First-principles data

crystal; case; method; remark; result
Sn-alloyed anatase TiO2 with 5 Sn on the Ti sublattice per 8 formula units; single SQS, zero stress, space group P2, ideal anatase axes with a ≤ b; PBEsol on r2SCAN+rVV10 geometries; not checked against measurements; "a-axis Born effective charge averaged over the Ti atoms 5.29 e; average Born effective charge of Ti along the b axis 5.29 e; mean Born effective charge Z*_cc of Ti 4.92 e; a-axis Born effective charge averaged over the Sn atoms 4.53 e; average Born effective charge of Sn along the b axis 4.53 e; mean Born effective charge Z*_cc of Sn 4.34 e"
rutile TiO2 codoped with 1 Sc_Ti and 1 P_Ti per 8 f.u.; lowest-energy arrangement identified, zero stress, space group Cm (No. 8), axes of the ideal rutile cell with a ≤ b; PBEsol on r2SCAN+rVV10 geometries; not checked against measurements; "a-axis Born effective charge averaged over the Ti atoms 5.49 e; average Born effective charge of Ti along the b axis 5.49 e; mean Born effective charge Z*_cc of Ti 7.15 e; a-axis Born effective charge averaged over the P atoms 5.13 e; average Born effective charge of P along the b axis 5.13 e; mean Born effective charge Z*_cc of P 5.58 e"
TiO2 in the rutile structure; coherent (100) epitaxy on WO2, film symmetry C2, in the basis of the undistorted rutile cell; PBEsol on r2SCAN+rVV10 geometries; "not checked against measurements; one mode may be slightly unstable"; "a-axis Born effective charge averaged over the Ti atoms 5.29 e; average Born effective charge of Ti along the b axis 5.86 e; mean Born effective charge Z*_cc of Ti 7.56 e; a-axis Born effective charge averaged over the O atoms -2.64 e; average Born effective charge of O along the b axis -2.93 e; mean Born effective charge Z*_cc of O -3.78 e"
rutile TiO2 codoped with 1 Mg_Ti and 2 Sb_Ti per 8 f.u.; lowest-energy ordering found, stress-free Imm2 structure, ideal rutile setting with a ≤ b; PBEsol on r2SCAN+rVV10 geometries; not checked against measurements; "a-axis Born effective charge averaged over the Ti atoms 5.52 e; average Born effective charge of Ti along the b axis 5.52 e; mean Born effective charge Z*_cc of Ti 6.42 e; a-axis Born effective charge averaged over the Sb atoms 5.57 e; average Born effective charge of Sb along the b axis 5.57 e; mean Born effective charge Z*_cc of Sb 5.42 e"